{"formula": "MgCdZn2Se4", "sg": "Pm", "case": "-0.8% biaxial strain in the (001) plane", "xc": "DFT-PBE", "longest Zn bond length in the first coordination shell [Å]": 2.537, "relative change in the (001) interplanar spacing [%]": 0.759}
{"formula": "TaWN2", "sg": "Pmm2", "xc": "DFT (r2SCAN)", "density of states N(E) averaged over approximately E_F ± 0.2 eV [states/eV per atom]": 0.386, "mean magnitude of the group velocity on the Fermi surface [10⁵ m/s]": 5.177}
{"formula": "CuAl", "sg": "Pm-3m", "xc": "DFT (LDA)", "remark": "without LO-TO splitting", "top zone-centre optical mode [1/cm]": 263}
{"formula": "MoSSe", "sg": "P-6m2", "case": "-1.5% biaxial strain in the (0001) plane", "xc": "PBE+D3(BJ)", "cell length a [Å]": 3.161, "c-axis lattice parameter [Å]": 12.46, "D_calc [g cm⁻³]": 6.378, "mean nearest-neighbor separation [Å]": 2.454, "d_min(S–first shell) [Å]": 2.402, "longest S bond length in the first coordination shell [Å]": 2.402}
{"formula": "Cd2AlIn3O8", "sg": "R-3m", "case": "+3.6% biaxial strain in the (0001) plane", "xc": "PET-MAD-S 1.6 (machine-learned potential)", "ΔE vs. the undeformed cell [meV/atom]": 27.18, "direction-averaged in-plane stress σ_ip (positive for tension) [GPa]": 8.968}
{"formula": "LaScSi2O7", "sg": "C2", "case": "on the lattice of LuScSi2O7", "xc": "DFT-PBE", "mean nearest-neighbor separation [Å]": 1.722, "mean distance d_avg of the 6 nearest atoms from the La site [Å]": 2.390}
{"formula": "gallium monotelluride (GaTe)", "case": "free-standing 2D crystal, +1.5% biaxial strain in its plane", "xc": "DFT-PBEsol", "EA [eV]": 3.88}
{"formula": "PtPdAu2", "sg": "P2/m", "xc": "SevenNet-0 (machine-learned potential)", "VRH shear modulus G [GPa]": 26.54, "VRH-averaged elastic modulus E [GPa]": 75.57, "ν_H": 0.424, "longitudinal wave velocity of the polycrystalline aggregate [km s⁻¹]": 3.414, "isotropic aggregate V_S [km s⁻¹]": 1.243, "θ_D from elastic constants [K]": 164.1}